Computed values

| formula | case | method | remark | thermodynamic energy threshold E_thr at 0 K [eV] |
|---|---|---|---|---|
| CoH⁻ + CO channel of dissociative attachment to CoH(CO) in the gas phase | - | ωB97M-V//ωB97X-D3(BJ) | not checked against measurements; a ground state's spin is unsure | 0.73 |
| gas-phase ion-pair formation e⁻ + In(allyl)Me2 → InMe2⁺ + allyl⁻ + e⁻ | - | ωB97M-V//ωB97X-D3(BJ) | not checked against measurements | 7.42 |
| gas-phase dissociative ionization e⁻ + Ge(OH)(OtBu) → Ge(OH)⁺ + OtBu + 2 e⁻ | - | ωB97M-V//ωB97X-D3(BJ) | not checked against measurements | 10.78 |
| reaction HfClBr₂(g) + e⁻ → HfClBr⁻(g) + Br(g) | - | r2SCAN-D4//ωB97X-D3(BJ) | not checked against measurements | 3.47 |
| the gas-phase dissociative ionization e⁻ + CH3CHFCH3 → CH3CHF⁺ + CH3 + 2 e⁻ | parent molecule: 2-fluoropropane | B2GP-PLYP-D3(BJ)//ωB97X-D3(BJ) | this method's mean absolute error is over its lab check's limit | 11.65 |
| the gas-phase dissociative ionization e⁻ + InH2(PH3) → InH2⁺ + PH3 + 2 e⁻ | - | r2SCAN-D4//ωB97X-D3(BJ) | not checked against measurements | 7.19 |
| reaction ICl₂(g) + e⁻ → ICl⁻(g) + Cl(g) | - | PBE0-D3(BJ)//ωB97X-D3(BJ) | not checked against measurements | -1.44 |
| gas-phase dissociative electron attachment e⁻ + SnMe(OMe) → Sn(OMe)⁻ + CH3 | - | ωB97M-V//ωB97X-D3(BJ) | not checked against measurements | 1.60 |